rock-salt GeSe (Fm-3m) was studied in LDA, where its energy per atom referenced to the Pmma structure equals -139.5 meV atom⁻¹.
Within MS-PBEl, rhombohedral CoNb (R-3m) (remark: doubtful: it includes the strain energy of another functional's geometry) is found to have an energy per atom referenced to the Pmma structure of 262.0 meV atom⁻¹.
NbPt (Pm-3m) was studied in HSE06 (remark: doubtful: it includes the strain energy of another functional's geometry), where its energy per atom referenced to the Pmma structure equals 435.0 meV atom⁻¹.
Within HISS, rhombohedral CuMo (R-3m) (remark: doubtful: it includes the strain energy of another functional's geometry) is found to have an energy per atom referenced to the Pmma structure of 132.2 meV atom⁻¹.
rhombohedral PtTi (R-3m) was studied in LAK (remark: doubtful: it includes the strain energy of another functional's geometry), where its energy per atom referenced to the Pmma structure equals 397.9 meV atom⁻¹.
Within RPA@PBEsol, cubic MnFe (Pm-3m) (remark: doubtful: it includes the strain energy of another functional's geometry) is found to have an energy per atom referenced to the Pmma structure of 24.61 meV atom⁻¹.
orthorhombic ZrLaNO2 (Imma) was studied in r2SCAN, where its energy per atom referenced to the Pmma structure equals -85.34 meV atom⁻¹.
MoIr (Pnma) was studied in TPSS (remark: doubtful: it includes the strain energy of another functional's geometry), where its energy per atom referenced to the Pmma structure equals 37.43 meV atom⁻¹.
Within MEAM (force field), rhombohedral PdMo (R-3m) is found to have an energy per atom referenced to the Pmma structure of 20.86 meV atom⁻¹.
orthorhombic SnCuPd2 (Pmmn) was studied in LDA (remark: doubtful: it includes the strain energy of another functional's geometry), where its energy per atom referenced to the Pmma structure equals -56.34 meV atom⁻¹.